Relaxed structures from a DFT study of cyclo[C(CH2CH3)(O)CHCCHCH] adsorbed on Ir(100)

They can include metastable forms and reference structures, such as a clean host or a free molecule. Learned potentials proposed many of the starting structures, and made any amorphous part.

A slab (C7H8Ir80O), relaxed in rev-vdW-DF2 with the first 48 atoms held:
96
Lattice="10.9144 0 0 0 10.9144 0 0 0 27.5" pbc="T T F"
Ir 0 0 6
Ir 2.729 0 6
Ir 5.457 0 6
Ir 8.186 0 6
Ir 0 2.729 6
Ir 2.729 2.729 6
Ir 5.457 2.729 6
Ir 8.186 2.729 6
Ir 0 5.457 6
Ir 2.729 5.457 6
Ir 5.457 5.457 6
Ir 8.186 5.457 6
Ir 0 8.186 6
Ir 2.729 8.186 6
Ir 5.457 8.186 6
Ir 8.186 8.186 6
Ir 1.364 1.364 7.929
Ir 4.093 1.364 7.929
Ir 6.822 1.364 7.929
Ir 9.55 1.364 7.929
Ir 1.364 4.093 7.929
Ir 4.093 4.093 7.929
Ir 6.822 4.093 7.929
Ir 9.55 4.093 7.929
Ir 1.364 6.822 7.929
Ir 4.093 6.822 7.929
Ir 6.822 6.822 7.929
Ir 9.55 6.822 7.929
Ir 1.364 9.55 7.929
Ir 4.093 9.55 7.929
Ir 6.822 9.55 7.929
Ir 9.55 9.55 7.929
Ir 0 0 9.859
Ir 2.729 0 9.859
Ir 5.457 0 9.859
Ir 8.186 0 9.859
Ir 0 2.729 9.859
Ir 2.729 2.729 9.859
Ir 5.457 2.729 9.859
Ir 8.186 2.729 9.859
Ir 0 5.457 9.859
Ir 2.729 5.457 9.859
Ir 5.457 5.457 9.859
Ir 8.186 5.457 9.859
Ir 0 8.186 9.859
Ir 2.729 8.186 9.859
Ir 5.457 8.186 9.859
Ir 8.186 8.186 9.859
Ir 1.386 1.35 11.8
Ir 4.099 1.356 11.803
Ir 6.816 1.352 11.808
Ir 9.567 1.355 11.831
Ir 1.346 4.089 11.829
Ir 4.085 4.101 11.796
Ir 6.819 4.115 11.797
Ir 9.553 4.098 11.808
Ir 1.34 6.796 11.849
Ir 4.092 6.827 11.809
Ir 6.844 6.821 11.85
Ir 9.543 6.825 11.845
Ir 1.366 9.541 11.805
Ir 4.103 9.543 11.81
Ir 6.83 9.559 11.831
Ir 9.538 9.568 11.837
Ir 5.454 0.002 13.645
Ir 2.754 2.721 13.621
Ir 5.432 2.734 13.609
Ir 8.127 2.772 13.607
Ir 2.746 5.453 13.643
Ir 5.434 5.458 13.637
Ir 0.003 8.188 13.64
Ir 2.734 8.185 13.641
Ir 5.452 8.19 13.643
Ir 2.752 10.905 13.629
Ir 0.072 2.743 13.7
Ir 0.021 5.443 13.729
Ir 8.122 5.442 13.716
Ir 8.185 8.223 13.662
Ir 0.059 10.849 13.658
Ir 8.198 0.041 13.81
C 8.842 1.453 15.212
O 9.446 5.012 15.308
C 10.311 1.529 15.431
C 8.292 2.745 15.669
C 10.688 2.904 15.763
H 10.866 0.675 15.866
C 9.433 3.725 16.07
H 7.325 2.835 16.174
H 0.679 3.12 16.335
C 9.346 4.158 17.536
H 8.417 4.742 17.65
H 10.182 4.848 17.733
H 8.536 2.292 18.351
H 10.305 2.415 18.451
C 9.369 2.989 18.523
H 9.286 3.361 19.553

A slab (C7H8Ir80O), relaxed in rev-vdW-DF2 with the first 48 atoms held:
96
Lattice="10.9144 0 0 0 10.9144 0 0 0 27.5" pbc="T T F"
Ir 0 0 6
Ir 2.729 0 6
Ir 5.457 0 6
Ir 8.186 0 6
Ir 0 2.729 6
Ir 2.729 2.729 6
Ir 5.457 2.729 6
Ir 8.186 2.729 6
Ir 0 5.457 6
Ir 2.729 5.457 6
Ir 5.457 5.457 6
Ir 8.186 5.457 6
Ir 0 8.186 6
Ir 2.729 8.186 6
Ir 5.457 8.186 6
Ir 8.186 8.186 6
Ir 1.364 1.364 7.929
Ir 4.093 1.364 7.929
Ir 6.822 1.364 7.929
Ir 9.55 1.364 7.929
Ir 1.364 4.093 7.929
Ir 4.093 4.093 7.929
Ir 6.822 4.093 7.929
Ir 9.55 4.093 7.929
Ir 1.364 6.822 7.929
Ir 4.093 6.822 7.929
Ir 6.822 6.822 7.929
Ir 9.55 6.822 7.929
Ir 1.364 9.55 7.929
Ir 4.093 9.55 7.929
Ir 6.822 9.55 7.929
Ir 9.55 9.55 7.929
Ir 0 0 9.859
Ir 2.729 0 9.859
Ir 5.457 0 9.859
Ir 8.186 0 9.859
Ir 0 2.729 9.859
Ir 2.729 2.729 9.859
Ir 5.457 2.729 9.859
Ir 8.186 2.729 9.859
Ir 0 5.457 9.859
Ir 2.729 5.457 9.859
Ir 5.457 5.457 9.859
Ir 8.186 5.457 9.859
Ir 0 8.186 9.859
Ir 2.729 8.186 9.859
Ir 5.457 8.186 9.859
Ir 8.186 8.186 9.859
Ir 1.34 1.39 11.848
Ir 4.091 1.359 11.809
Ir 6.843 1.365 11.849
Ir 9.544 1.36 11.844
Ir 1.345 4.097 11.83
Ir 4.085 4.085 11.796
Ir 6.818 4.07 11.796
Ir 9.553 4.088 11.808
Ir 1.386 6.836 11.8
Ir 4.099 6.83 11.803
Ir 6.815 6.835 11.808
Ir 9.567 6.831 11.832
Ir 6.83 9.541 11.832
Ir 9.538 9.533 11.837
Ir 1.366 9.559 11.805
Ir 4.103 9.558 11.81
Ir 2.734 0.001 13.641
Ir 2.746 2.733 13.643
Ir 5.433 2.727 13.637
Ir 8.125 5.414 13.606
Ir 2.754 5.465 13.622
Ir 5.432 5.452 13.609
Ir 2.752 8.195 13.629
Ir 5.454 8.184 13.645
Ir 0.003 10.913 13.64
Ir 5.452 10.91 13.643
Ir 0.023 2.743 13.728
Ir 8.121 2.743 13.713
Ir 0.073 5.444 13.704
Ir 0.059 8.251 13.658
Ir 8.185 10.878 13.662
Ir 8.2 8.143 13.81
C 8.845 6.73 15.211
O 9.447 3.172 15.301
C 10.311 6.65 15.436
C 8.287 5.44 15.667
C 10.682 5.275 15.769
H 10.866 7.504 15.871
C 9.425 4.454 16.069
H 7.321 5.367 16.172
H 0.671 5.054 16.344
H 8.1 2.261 17.295
C 9.348 4.028 17.538
H 7.18 3.732 17.678
H 10.264 3.457 17.766
C 8.116 3.191 17.88
H 9.378 4.946 18.151
H 8.121 2.926 18.947

A slab (C7H8Ir80O), relaxed in rev-vdW-DF2 with the first 48 atoms held:
96
Lattice="10.9144 0 0 0 10.9144 0 0 0 27.5" pbc="T T F"
Ir 0 0 6
Ir 2.729 0 6
Ir 5.457 0 6
Ir 8.186 0 6
Ir 0 2.729 6
Ir 2.729 2.729 6
Ir 5.457 2.729 6
Ir 8.186 2.729 6
Ir 0 5.457 6
Ir 2.729 5.457 6
Ir 5.457 5.457 6
Ir 8.186 5.457 6
Ir 0 8.186 6
Ir 2.729 8.186 6
Ir 5.457 8.186 6
Ir 8.186 8.186 6
Ir 1.364 1.364 7.929
Ir 4.093 1.364 7.929
Ir 6.822 1.364 7.929
Ir 9.55 1.364 7.929
Ir 1.364 4.093 7.929
Ir 4.093 4.093 7.929
Ir 6.822 4.093 7.929
Ir 9.55 4.093 7.929
Ir 1.364 6.822 7.929
Ir 4.093 6.822 7.929
Ir 6.822 6.822 7.929
Ir 9.55 6.822 7.929
Ir 1.364 9.55 7.929
Ir 4.093 9.55 7.929
Ir 6.822 9.55 7.929
Ir 9.55 9.55 7.929
Ir 0 0 9.859
Ir 2.729 0 9.859
Ir 5.457 0 9.859
Ir 8.186 0 9.859
Ir 0 2.729 9.859
Ir 2.729 2.729 9.859
Ir 5.457 2.729 9.859
Ir 8.186 2.729 9.859
Ir 0 5.457 9.859
Ir 2.729 5.457 9.859
Ir 5.457 5.457 9.859
Ir 8.186 5.457 9.859
Ir 0 8.186 9.859
Ir 2.729 8.186 9.859
Ir 5.457 8.186 9.859
Ir 8.186 8.186 9.859
Ir 1.373 1.347 11.832
Ir 4.075 1.376 11.837
Ir 6.817 1.371 11.845
Ir 9.545 1.362 11.808
Ir 1.377 4.099 11.808
Ir 4.084 4.084 11.832
Ir 6.822 4.071 11.849
Ir 9.528 4.096 11.797
Ir 1.373 6.815 11.803
Ir 4.1 6.812 11.81
Ir 6.816 6.823 11.809
Ir 9.542 6.83 11.796
Ir 1.379 9.528 11.8
Ir 4.102 9.549 11.805
Ir 6.847 9.574 11.848
Ir 9.554 9.569 11.829
Ir 10.871 2.789 13.609
Ir 2.727 5.46 13.645
Ir 5.453 5.463 13.643
Ir 8.184 5.481 13.637
Ir 10.909 5.483 13.61
Ir 0.007 8.16 13.621
Ir 2.738 8.162 13.629
Ir 5.458 8.181 13.641
Ir 8.19 8.168 13.643
Ir 5.456 10.912 13.64
Ir 5.42 2.729 13.662
Ir 8.201 2.796 13.714
Ir 10.9 10.842 13.7
Ir 2.794 10.855 13.658
Ir 8.2 10.892 13.728
Ir 2.686 2.716 13.81
C 1.271 2.071 15.213
O 8.63 1.466 15.298
C 1.195 0.603 15.432
C 10.893 2.619 15.671
C 10.736 0.224 15.764
H 2.051 0.048 15.864
C 9.91 1.477 16.068
H 10.803 3.581 16.184
H 10.528 10.228 16.332
H 7.592 0.534 17.418
C 9.488 1.591 17.536
H 9.031 2.587 17.666
H 8.949 10.415 17.917
C 8.518 0.509 18.006
H 10.41 1.584 18.145
H 8.26 0.664 19.063
